Crystal; Case; Method; Density of states within about 0.4 eV of the Fermi level [states/eV per atom]; Spin polarisation near the Fermi level [%]; Largest spin moment on one atom [μB]
CuAl2-type FeGe2; chromium atom occupying an iron lattice site, 1-in-8 replacement; r2SCAN; 0.399; -5.08; 2.199